Calculated properties

gaseous thd, name: the neutral radical of the 2,2,6,6-tetramethyl-3,5-heptanedionato ligand by ωB97M-V//ωB97X-D3(BJ) -> C 2p contribution to the orbital occupied by the extra electron at the optimized anion geometry 59 %, O 2p contribution to the orbital occupied by the extra electron at the optimized anion geometry 39 %, root-mean-square (RMS) radius of the orbital occupied by the extra electron in the geometry-optimized anion 1.8 Å
gaseous RhBr(CO)3, name: bromotricarbonylrhodium by ωB97M-V//ωB97X-D3(BJ) -> C 2p contribution to the orbital occupied by the extra electron at the optimized anion geometry 30 %, Rh 4d contribution to the orbital occupied by the extra electron at the optimized anion geometry 29 %, O 2p contribution to the orbital occupied by the extra electron at the optimized anion geometry 13 %, C 2s contribution to the orbital occupied by the extra electron at the optimized anion geometry 12 %, Br 4p contribution to the orbital occupied by the extra electron at the optimized anion geometry 10 %, proportion of the added electron's orbital lying outside the occupied shells of the free atoms at the optimized anion geometry 7 %
gaseous SnMe3(acac), name: (acetylacetonato)trimethyltin by ωB97M-V//ωB97X-D3(BJ) -> C 2p contribution to the orbital occupied by the extra electron at the optimized anion geometry 64 %, O 2p contribution to the orbital occupied by the extra electron at the optimized anion geometry 22 %, H 1s contribution to the orbital occupied by the extra electron at the optimized anion geometry 9 %, proportion of the added electron's orbital lying outside the occupied shells of the free atoms at the optimized anion geometry 5 %, root-mean-square (RMS) radius of the orbital occupied by the extra electron in the geometry-optimized anion 2.1 Å
gaseous C2H3, name: vinyl radical by ωB97M-V//ωB97X-D3(BJ) -> C 2p contribution to the orbital occupied by the extra electron at the optimized anion geometry 69 %, C 2s contribution to the orbital occupied by the extra electron at the optimized anion geometry 16 %, H 1s contribution to the orbital occupied by the extra electron at the optimized anion geometry 11 %, root-mean-square (RMS) radius of the orbital occupied by the extra electron in the geometry-optimized anion 1.5 Å
gaseous CN, name: cyano radical by ωB97M-V//ωB97X-D3(BJ) -> C 2p contribution to the orbital occupied by the extra electron at the optimized anion geometry 38 %, C 2s contribution to the orbital occupied by the extra electron at the optimized anion geometry 35 %, N 2p contribution to the orbital occupied by the extra electron at the optimized anion geometry 17 %, proportion of the added electron's orbital lying outside the occupied shells of the free atoms at the optimized anion geometry 8 %, root-mean-square (RMS) radius of the orbital occupied by the extra electron in the geometry-optimized anion 1.3 Å
gaseous C5F10O, name: perfluoro(3-methyl-2-butanone) by ωB97M-V//ωB97X-D3(BJ) -> C 2p contribution to the orbital occupied by the extra electron at the optimized anion geometry 48 %, O 2p contribution to the orbital occupied by the extra electron at the optimized anion geometry 36 %, F 2p contribution to the orbital occupied by the extra electron at the optimized anion geometry 7 %, proportion of the added electron's orbital lying outside the occupied shells of the free atoms at the optimized anion geometry 5 %, root-mean-square (RMS) radius of the orbital occupied by the extra electron in the geometry-optimized anion 1.6 Å
gaseous RhCp(CO)2, name: dicarbonyl(cyclopentadienyl)rhodium by ωB97M-V//ωB97X-D3(BJ) -> C 2p contribution to the orbital occupied by the extra electron at the optimized anion geometry 39 %, Rh 4d contribution to the orbital occupied by the extra electron at the optimized anion geometry 34 %, C 2s contribution to the orbital occupied by the extra electron at the optimized anion geometry 13 %, O 2p contribution to the orbital occupied by the extra electron at the optimized anion geometry 8 %, proportion of the added electron's orbital lying outside the occupied shells of the free atoms at the optimized anion geometry 6 %, root-mean-square (RMS) radius of the orbital occupied by the extra electron in the geometry-optimized anion 2.2 Å
gaseous RhCp(C2H4)(CO), name: carbonyl(cyclopentadienyl)(ethylene)rhodium by ωB97M-V//ωB97X-D3(BJ) -> C 2p contribution to the orbital occupied by the extra electron at the optimized anion geometry 40 %, Rh 4d contribution to the orbital occupied by the extra electron at the optimized anion geometry 38 %, C 2s contribution to the orbital occupied by the extra electron at the optimized anion geometry 8 %, O 2p contribution to the orbital occupied by the extra electron at the optimized anion geometry 8 %, proportion of the added electron's orbital lying outside the occupied shells of the free atoms at the optimized anion geometry 4 %, root-mean-square (RMS) radius of the orbital occupied by the extra electron in the geometry-optimized anion 2.2 Å
gaseous Mo(CO)4(PMe3), name: tetracarbonyl(trimethylphosphine)molybdenum by ωB97M-V//ωB97X-D3(BJ) -> C 2p contribution to the orbital occupied by the extra electron at the optimized anion geometry 40 %, Mo 4d contribution to the orbital occupied by the extra electron at the optimized anion geometry 22 %, O 2p contribution to the orbital occupied by the extra electron at the optimized anion geometry 16 %, Mo 5s contribution to the orbital occupied by the extra electron at the optimized anion geometry 5 %, C 2s contribution to the orbital occupied by the extra electron at the optimized anion geometry 5 %, proportion of the added electron's orbital lying outside the occupied shells of the free atoms at the optimized anion geometry 8 %
gaseous Mo(CO)4(OH2), name: aquatetracarbonylmolybdenum by ωB97M-V//ωB97X-D3(BJ) -> C 2p contribution to the orbital occupied by the extra electron at the optimized anion geometry 42 %, Mo 4d contribution to the orbital occupied by the extra electron at the optimized anion geometry 24 %, O 2p contribution to the orbital occupied by the extra electron at the optimized anion geometry 17 %, C 2s contribution to the orbital occupied by the extra electron at the optimized anion geometry 4 %, proportion of the added electron's orbital lying outside the occupied shells of the free atoms at the optimized anion geometry 8 %, root-mean-square (RMS) radius of the orbital occupied by the extra electron in the geometry-optimized anion 2.2 Å
gaseous Ir(acac)(C4H6), name: (acetylacetonato)(butadiene)iridium by ωB97M-V//ωB97X-D3(BJ) -> C 2p contribution to the orbital occupied by the extra electron at the optimized anion geometry 62 %, O 2p contribution to the orbital occupied by the extra electron at the optimized anion geometry 23 %, H 1s contribution to the orbital occupied by the extra electron at the optimized anion geometry 9 %, proportion of the added electron's orbital lying outside the occupied shells of the free atoms at the optimized anion geometry 5 %, root-mean-square (RMS) radius of the orbital occupied by the extra electron in the geometry-optimized anion 2.1 Å
gaseous CH2SH, name: sulfanylmethyl radical by ωB97M-V//ωB97X-D3(BJ) -> C 2p contribution to the orbital occupied by the extra electron at the optimized anion geometry 79 %, H 1s contribution to the orbital occupied by the extra electron at the optimized anion geometry 10 %, C 2s contribution to the orbital occupied by the extra electron at the optimized anion geometry 6 %, root-mean-square (RMS) radius of the orbital occupied by the extra electron in the geometry-optimized anion 1.6 Å
gaseous Mo(CO)4(PF3), name: tetracarbonyl(trifluorophosphine)molybdenum by ωB97M-V//ωB97X-D3(BJ) -> C 2p contribution to the orbital occupied by the extra electron at the optimized anion geometry 41 %, Mo 4d contribution to the orbital occupied by the extra electron at the optimized anion geometry 25 %, O 2p contribution to the orbital occupied by the extra electron at the optimized anion geometry 17 %, Mo 5s contribution to the orbital occupied by the extra electron at the optimized anion geometry 6 %, proportion of the added electron's orbital lying outside the occupied shells of the free atoms at the optimized anion geometry 6 %, root-mean-square (RMS) radius of the orbital occupied by the extra electron in the geometry-optimized anion 2.2 Å
gaseous Si(NCO)4, name: tetrakis(isocyanato)silane by ωB97M-V//ωB97X-D3(BJ) -> C 2p contribution to the orbital occupied by the extra electron at the optimized anion geometry 29 %, O 2p contribution to the orbital occupied by the extra electron at the optimized anion geometry 23 %, N 2p contribution to the orbital occupied by the extra electron at the optimized anion geometry 19 %, C 2s contribution to the orbital occupied by the extra electron at the optimized anion geometry 16 %, proportion of the added electron's orbital lying outside the occupied shells of the free atoms at the optimized anion geometry 11 %, root-mean-square (RMS) radius of the orbital occupied by the extra electron in the geometry-optimized anion 1.6 Å
gaseous AlMe2(O2CH), name: (formato)dimethylaluminium by ωB97M-V//ωB97X-D3(BJ) (remark: the ion is at best metastable) -> C 2p contribution to the orbital occupied by the extra electron at the optimized anion geometry 52 %, O 2p contribution to the orbital occupied by the extra electron at the optimized anion geometry 32 %, C 2s contribution to the orbital occupied by the extra electron at the optimized anion geometry 6 %, root-mean-square (RMS) radius of the orbital occupied by the extra electron in the geometry-optimized anion 1.6 Å
gaseous InCl3(CO), name: carbonyltrichloroindium by ωB97M-V//ωB97X-D3(BJ) (remark: the ion is at best metastable) -> C 2p contribution to the orbital occupied by the extra electron at the optimized anion geometry 42 %, O 2p contribution to the orbital occupied by the extra electron at the optimized anion geometry 21 %, Cl 3p contribution to the orbital occupied by the extra electron at the optimized anion geometry 15 %, In 5s contribution to the orbital occupied by the extra electron at the optimized anion geometry 12 %, proportion of the added electron's orbital lying outside the occupied shells of the free atoms at the optimized anion geometry 6 %, root-mean-square (RMS) radius of the orbital occupied by the extra electron in the geometry-optimized anion 2.0 Å
gaseous CMe2, name: dimethylcarbon by ωB97M-V//ωB97X-D3(BJ) -> C 2p contribution to the orbital occupied by the extra electron at the optimized anion geometry 78 %, H 1s contribution to the orbital occupied by the extra electron at the optimized anion geometry 19 %, root-mean-square (RMS) radius of the orbital occupied by the extra electron in the geometry-optimized anion 1.7 Å
gaseous Ru(CO)3(NMe3), name: tricarbonyl(trimethylamine)ruthenium by ωB97M-V//ωB97X-D3(BJ) -> C 2p contribution to the orbital occupied by the extra electron at the optimized anion geometry 32 %, Ru 4d contribution to the orbital occupied by the extra electron at the optimized anion geometry 29 %, O 2p contribution to the orbital occupied by the extra electron at the optimized anion geometry 13 %, C 2s contribution to the orbital occupied by the extra electron at the optimized anion geometry 10 %, proportion of the added electron's orbital lying outside the occupied shells of the free atoms at the optimized anion geometry 11 %, root-mean-square (RMS) radius of the orbital occupied by the extra electron in the geometry-optimized anion 2.1 Å
gaseous SiH3(NCO), name: (isocyanato)silane by ωB97M-V//ωB97X-D3(BJ) (remark: the ion is at best metastable) -> C 2p contribution to the orbital occupied by the extra electron at the optimized anion geometry 27 %, O 2p contribution to the orbital occupied by the extra electron at the optimized anion geometry 21 %, N 2p contribution to the orbital occupied by the extra electron at the optimized anion geometry 19 %, C 2s contribution to the orbital occupied by the extra electron at the optimized anion geometry 15 %, proportion of the added electron's orbital lying outside the occupied shells of the free atoms at the optimized anion geometry 14 %, root-mean-square (RMS) radius of the orbital occupied by the extra electron in the geometry-optimized anion 1.8 Å
gaseous CH2C≡CH, name: propargyl radical by ωB97M-V//ωB97X-D3(BJ) -> C 2p contribution to the orbital occupied by the extra electron at the optimized anion geometry 89 %, C 2s contribution to the orbital occupied by the extra electron at the optimized anion geometry 8 %, root-mean-square (RMS) radius of the orbital occupied by the extra electron in the geometry-optimized anion 1.9 Å
gaseous CMe, name: methylcarbon by ωB97M-V//ωB97X-D3(BJ) -> C 2p contribution to the orbital occupied by the extra electron at the optimized anion geometry 89 %, H 1s contribution to the orbital occupied by the extra electron at the optimized anion geometry 10 %, root-mean-square (RMS) radius of the orbital occupied by the extra electron in the geometry-optimized anion 1.5 Å
gaseous COS, name: carbonyl sulfide by ωB97M-V//ωB97X-D3(BJ) (remark: the ion is at best metastable) -> C 2p contribution to the orbital occupied by the extra electron at the optimized anion geometry 29 %, S 3p contribution to the orbital occupied by the extra electron at the optimized anion geometry 26 %, O 2p contribution to the orbital occupied by the extra electron at the optimized anion geometry 20 %, C 2s contribution to the orbital occupied by the extra electron at the optimized anion geometry 13 %, proportion of the added electron's orbital lying outside the occupied shells of the free atoms at the optimized anion geometry 12 %, root-mean-square (RMS) radius of the orbital occupied by the extra electron in the geometry-optimized anion 1.8 Å
gaseous InH3(CO), name: carbonyltrihydridoindium by ωB97M-V//ωB97X-D3(BJ) -> C 2p contribution to the orbital occupied by the extra electron at the optimized anion geometry 52 %, O 2p contribution to the orbital occupied by the extra electron at the optimized anion geometry 23 %, H 1s contribution to the orbital occupied by the extra electron at the optimized anion geometry 6 %, In 5p contribution to the orbital occupied by the extra electron at the optimized anion geometry 6 %, proportion of the added electron's orbital lying outside the occupied shells of the free atoms at the optimized anion geometry 8 %, root-mean-square (RMS) radius of the orbital occupied by the extra electron in the geometry-optimized anion 1.9 Å
gaseous GeMe3(acac), name: (acetylacetonato)trimethylgermane by ωB97M-V//ωB97X-D3(BJ) (remark: the ion is at best metastable) -> C 2p contribution to the orbital occupied by the extra electron at the optimized anion geometry 64 %, O 2p contribution to the orbital occupied by the extra electron at the optimized anion geometry 22 %, H 1s contribution to the orbital occupied by the extra electron at the optimized anion geometry 9 %, proportion of the added electron's orbital lying outside the occupied shells of the free atoms at the optimized anion geometry 5 %, root-mean-square (RMS) radius of the orbital occupied by the extra electron in the geometry-optimized anion 2.1 Å